Simulation summary

crystal & symmetry & case & method & ΔH$_{sol}$(Cr on Ta site) [eV] & heat of solution of chromium on the tantalum sublattice at the solubility limit [eV] & relaxation volume of Cr on the Ta site [Å^3] \\
\hline
Ta$_5$Si$_3$N & P6$_3$/mcm & Cr in dilute solid solution & GGA-PBEsol & -0.37 & 0.11 & -6.3 \\